crystal	space group	case	theory	remark	result
molybdenite (MoS₂)	P6₃/mmc	complex formed by Re at the Mo position and a S-site vacancy (ReMo–VS), 2H polytype, at the measured lattice, charge +1, atom: Re with 5 S at 2.34 to 2.37 Å, part of the defect	DFT (r2SCAN)	-	QTAIM atomic charge of Re in the ground state 0.72 e
baddeleyite-type HfO₂	-	complex formed by a Hf-site vacancy and a H interstitial defect (V_Hf–Hᵢ), net spin 0 μB at charge +1 and 1 μB at charge 0, in a metastable form at charge +1	hybrid DFT (HSE06)	may be a broken-symmetry spin state; the host also self-traps holes; from an extrapolated curve; such barriers missed their lab check, and real ones can be far lower	height of the crossing point above the initial-state minimum in the configuration coordinate diagram, hole capture at q = 0 0.15 eV; Marcus-theory energy barrier to hole capture, initial charge 0 0.16 eV
five-coordinate site of α-AlF₃(01-12)	-	reaction Al* + 3 F* + 3 iPrOH(g) → Al vacancy + Al(OiPr)3(g) + 3 HF(g) at a top Al atom (originally bonded to 5 F), 1.92 nm² cell	ωB97M-V//r2SCAN+rVV10	r2SCAN+rVV10 missed its lab check on which materials etch	energy of the overall reaction per atom removed 6.88 eV
InGaZnO₄:B (R3m, 11.1% substitution on the Zn site, [B] = 1.4×10²¹ cm⁻³)	-	crystal with Ga and Zn in separate layers, periodic array of neutral dopants, at the undoped r2SCAN lattice, site symmetry m, no spin-orbit coupling	TASK on r2SCAN geometries	the same calculation in HSE06 missed its lab check; another form is close in energy, and other methods may prefer it	calculated doping-induced band gap change between the host-like band edges -0.031 eV
CH₃C(CH₂)NC(CH₂)NCH(CH₂)CH₂(ads) → CH₂CH(CH₂)NC(CH₂)NC(CH₂)CH₂(ads) + H(ads) on NiSi(010) (Ni/Si termination, b < a < c)	-	-	optB88-vdW//rev-vdW-DF2	the same calculation in rev-vdW-DF2 missed its lab check	ETS − EIS, with the adsorbed reactant as initial state 0.75 eV
4H-SiC	-	complex formed by Al at the Si position and F at the C position (AlSi–FC), 4H polytype, charge +1, spin 1/2, on the hexagonal site of Si and the quasi-cubic site of C, about Cs symmetry, nucleus: Si with 4 C at 1.87 to 1.91 Å, 2.89 Å from the atom with the most spin, mean of 2 alike	DD-PBE0 on HSE06 geometries	this charge is never the stable one	atomic spin population (Voronoi partitioning) 0.015 electrons
(111)-oriented Si with H surface termination	-	band of the bend of GeH bonded to three Si (4 modes per cell) at the reacting site before the step H* + H* → H2(g) (at two neighbouring top atoms (Ge-H and Ge-H)), 1.2 nm² cell	DFT (PBEsol)	-	intensity-weighted mean harmonic frequency 549 1/cm
Cr at the coincidence interface of Ru(0001) with β-Si₃N₄(0001)	-	one solute atom per 1.58 nm², matched at 25:3 surface cells, rotated by 30°, Si3N4 strained by 2.6% and 2.6%	RPBE	the same calculation in r2SCAN missed its lab check; an idealized interface, with no sites tried inside the Si3N4; the fracture surfaces are metastable	Δ(2γ_int) per solute atom in the Rice-Wang model, solute on the Ru fracture surface (negative = embrittling) -0.09 eV